Simulation summary

HgAlS2 (space group C2/m) by r2SCAN → optical permittivity ε_opt 5.89
SbS2 (space group C2/m, monoclinic) by r2SCAN → optical permittivity ε_opt 9.24